Calculated properties

NaCdPS4 (I-4), (100) surface, 12.8 Å film by r2SCAN => electron affinity χ 3.33 eV
YMoN3 (P2_1/m), (110)-oriented surface, 11.9-Å-thick slab by vdW-DF-cx => electron affinity χ 4.12 eV
Lu2Si2O7 (P2_1/c), (010)-oriented surface, 10.6-Å-thick slab by PBEsol => electron affinity χ 2.75 eV
SrTaF7 (P2_1/m), (010)-oriented surface, 14.4-Å-thick slab by HSE12s => electron affinity χ 3.40 eV
LuYO4 (Cm), (010)-oriented surface, 7.3-Å-thick slab by HSE06 => electron affinity χ 1.23 eV
ScSbSe3 (R3m), sheet, 1 layer by r2SCAN+D3(BJ) (remark: doubtful) => electron affinity χ 5.11 eV
Li3BrI2 (Imm2), (100)-oriented surface, 10.9-Å-thick slab by optB86b-vdW => electron affinity χ 2.29 eV
Zn2ZrF8 (C2/m), (001) surface, 8.5 Å film by HSE06 => electron affinity χ 2.69 eV
MgCd4S3Te2 (I-4m2), (100)-oriented surface, 4.3-Å-thick slab by TM => electron affinity χ 3.74 eV
CaMgSi2P4 (I-4), (100)-oriented surface, 15.8-Å-thick slab by TASK => electron affinity χ 4.32 eV
BaCuBi (P-6m2), (11-20)-oriented surface, 6.9-Å-thick slab by r2SCAN+SOC => electron affinity χ 3.15 eV
BaNb2O6 (Pbam), (100)-oriented surface, 6.1-Å-thick slab by r2SCAN => electron affinity χ 3.13 eV
W2Mo3Se10, tellurium on the selenium site (Te_Se) (site 2 of 5) in a sheet, 1 of 20 replaced by HISS (remark: doubtful) => electron affinity χ 3.68 eV
NiTeO4 (Imma), (110)-oriented surface, 8.5-Å-thick slab by HSE06 (remark: not the ground state) => electron affinity χ 5.13 eV
NaPSe3 (C2/m), (010)-oriented surface, 15.3-Å-thick slab by r2SCAN => electron affinity χ 3.26 eV
Hf2SnS6, neutral vacancy on the hafnium sublattice (V_Hf) in a sheet, calculated in a cell of 36 atoms by r2SCAN+D3(BJ)-ATM => electron affinity χ 5.57 eV